crystal	method	remark	result
orthorhombic BaI2(101)/cubic InP(110) heterointerface	r²SCAN+rVV10 with HSE06 band edges	-	hole barrier from BaI2 into InP -1.20 eV; electron barrier from InP into BaI2 1.32 eV
R-3m Ba3As2O8(0001) on Fd-3m Si(111)	r²SCAN+rVV10 with HSE06 band edges	-	hole barrier from Ba3As2O8 into Si -1.31 eV; electron barrier from Si into Ba3As2O8 3.84 eV
InSe(0001) (P6_3/mmc)/trigonal La2O2Se(0001) heterointerface, coincidence cell 2	r²SCAN+rVV10 with HSE06 band edges	-	hole barrier from InSe into La2O2Se -0.692 eV; electron barrier from La2O2Se into InSe -2.83 eV
hexagonal TlInS2(10-12)/tetragonal BaTiO3(100) heterointerface, coincidence cell 2	r²SCAN+rVV10 with HSE06 band edges	-	hole barrier from TlInS2 into BaTiO3 1.66 eV; electron barrier from BaTiO3 into TlInS2 -0.837 eV
I4/mmm Pr2O2Te(103) on Fd-3m Ge(110), fit 3	r²SCAN+rVV10 with HSE06 band edges	4f levels left out	hole barrier from Pr2O2Te into Ge -0.779 eV; electron barrier from Ge into Pr2O2Te 0.797 eV
Pnma Ca2SiO4(100) on Fm-3m RbBr(110)	r²SCAN+rVV10 with HSE06 band edges	-	hole barrier from Ca2SiO4 into RbBr 0.445 eV; electron barrier from RbBr into Ca2SiO4 1.01 eV
hexagonal Li3P(0001)/hexagonal YSF(0001) heterointerface	r²SCAN+rVV10 with HSE06 band edges	-	hole barrier from Li3P into YSF 2.07 eV; electron barrier from YSF into Li3P -0.182 eV
rhombohedral NaHoS2(10-14)/hexagonal WSe2(0001) heterointerface	r²SCAN+rVV10 with HSE06 band edges	4f levels left out	hole barrier from NaHoS2 into WSe2 -0.635 eV; electron barrier from WSe2 into NaHoS2 1.06 eV
cubic Sc4C3(110)/cubic LaAlO3(110) heterointerface	r²SCAN+rVV10 with HSE06 band edges	-	hole barrier from Sc4C3 into LaAlO3 3.48 eV; electron barrier from LaAlO3 into Sc4C3 -0.421 eV
monoclinic As2Te3(001)/orthorhombic SnS(100) heterointerface	r²SCAN+rVV10 with HSE06 band edges	-	hole barrier from As2Te3 into SnS 0.0300 eV; electron barrier from SnS into As2Te3 -0.534 eV
orthorhombic CoAsS(010)/cubic GaP(110) heterointerface, coincidence cell 2	r²SCAN+rVV10 with HSE06 band edges	-	hole barrier from CoAsS into GaP -0.271 eV; electron barrier from GaP into CoAsS -0.699 eV
P4/nmm SnO(001) on Fd-3m Si(100)	r²SCAN+rVV10 with HSE06 band edges	-	hole barrier from SnO into Si 0.428 eV; electron barrier from Si into SnO -0.446 eV